| compound | symmetry | case | theory | remark | surface energy σ [J/m^2] |
|---|---|---|---|---|---|
| tetragonal Ni$_{2}$CaSi$_{2}$(103) | I4/mmm | without spin polarization | DFT-r2SCAN | - | 1.3 |
| tetragonal PdBi$_{2}$O$_{4}$(001) | P4/ncc | - | DFT-r2SCAN | - | 0.5 |
| double perovskite MoMgBa$_{2}$O$_{6}$(111) | - | - | r2SCAN+rVV10 | - | 1.4 |
| hexagonal Sn$_{3}$Ti$_{6}$C$_{4}$(0001) | P-6m2 | - | DFT-r2SCAN | - | 0.7 |
| RhSi | P63/mmc | (11-22) surface | DFT-r2SCAN | perhaps lowered by a distortion | 1.3 |
| orthorhombic Al$_{2}$FeReTa$_{2}$(010) | Cmcm | - | DFT-r2SCAN | - | 2.4 |
| hexagonal Ga$_{3}$InSb$_{3}$As(21-30) | P6$_{3}$mc | - | DFT-r2SCAN | - | 0.4 |
| tetragonal AuAg$_{32}$Li$_{7}$F$_{40}$(100) | P4 | - | DFT-r2SCAN | - | 0.4 |
| trigonal NbMgO$_{3}$(10-10) | P-3c1 | - | DFT-r2SCAN | - | 1.8 |
| triclinic Al$_{8}$In$_{10}$ZnSiP$_{20}$(-212) | P1 | - | r2SCAN+rVV10 | - | 1.0 |
| monoclinic BeGe$_{20}$Si$_{10}$N$_{40}$(001) | Pm | - | DFT-r2SCAN | - | 1.5 |
| MnW6ReSe16 | Amm2 | (100) surface | r2SCAN+rVV10 | - | 0.2 |
| monoclinic Cr$_{2}$Rb$_{6}$Se$_{7}$(201) | C2 | - | r2SCAN+rVV10 | may be polar | 0.3 |
| monoclinic Li$_{2}$SnO$_{3}$ (lithium stannate) | C2/m | (001) surface plane | DFT-r2SCAN | - | 0.8 |
| tetragonal CuYAs$_{2}$(101) | P4/nmm | - | r2SCAN+rVV10 | - | 1.3 |
| tetragonal AlHg$_{2}$CuTe$_{4}$(101) | I-4 | - | r2SCAN+rVV10 | - | 0.5 |
| LiScTe2 | P-3m1 | (10-13) surface | DFT-r2SCAN | - | 0.4 |
| cubic AlFe$_{2}$Si(331) | Fm-3m | - | DFT-r2SCAN | - | 2.0 |
| PbHgS2 | R-3m | (01-15) surface | r2SCAN+rVV10 | - | 0.5 |
| cubic Ni$_{21}$Mo$_{2}$B$_{7}$(111) | Fm-3m | - | DFT-r2SCAN | - | 2.3 |
| triclinic TiAl$_{6}$NiO$_{12}$(111) | P-1 | - | DFT-r2SCAN | - | 1.7 |
| RuSi15C16 | P3m1 | (0001) surface | DFT-r2SCAN | may be polar | 3.0 |
| monoclinic Sc$_{5}$Se$_{5}$S$_{3}$(20-1) | P2$_{1}$ | - | r2SCAN+rVV10 | - | 0.6 |
| rhombohedral CrMn$_{2}$SbO$_{6}$(10-14) | R32 | - | r2SCAN+U | - | 0.9 |